Simulation summary

| compound | space group | case | theory | remark | ω_max(Γ) [cm^-1] |
|---|---|---|---|---|---|
| gamma-TiCu | - | -2.4% biaxial strain in the (100) plane | EAM (force field) | without LO-TO splitting | 267 |
| Gd2Co2Si5Ge | #38 | - | r²SCAN | without LO-TO splitting | 422 |
| BiSc3S2Te4 | #160 | - | r²SCAN+D3(BJ) | without LO-TO splitting | 279 |
| antiperovskite Mn3CuN | - | - | r²SCAN | not the ground state; without LO-TO splitting | 661 |